GW (G₀W₀@PBE) gives HfPtSi (F-43m) (+3% uniaxial strain along [001]) a calculated energy band gap of 1.49 eV. PBE+D3(BJ) predicts that PbSnPSb (No. 160) has a me* of 0.36 m_e. PET-OMat-S (machine-learned potential) predicts that CdAl₂ (No. 164) has a cell volume per atom of 18.7 A^3/atom. HSE06@PBE predicts that AlGa₃P₄ (No. 215) (-3% isotropic strain within the (001) plane) has a calculated Eg (direct) of 1.993 eV. LDA predicts that cementite-type Ni₃C (remark: doubtful) has a cell volume per atom of 8.7 A^3/atom. PBEsol gives rocksalt TiN a single-crystal elastic constant C44 of 169.2 GPa, a Poisson's ratio (Hill) of 0.229, an isotropic aggregate VP of 10.13 km/s, a transverse elastic wave velocity in the polycrystal of 6.009 km/s and a Debye temperature from elastic constants of 942.0 K. Experiment gives it a C44 of 163 GPa (cubic), a Poisson's ratio of 0.22 (ceramic), a longitudinal speed of sound of 9.4 km/s (Brillouin scattering), a transverse speed of sound of 5.72 km/s (Brillouin scattering) and a Debye temperature of 650 K. PBE0@PBE gives SnO₂ (No. 180) (external pressure of 4 GPa) a calculated energy band gap of 4.61 eV. As measured, SnO2 (phase not stated) has a band gap of 3.5 eV (approximate value, undoped n-type). HSE06 gives Pb₅SSeTe₃ (No. 107) (uniaxial [001] strain of -1.6%) a calculated Eg (direct) of 0.861 eV.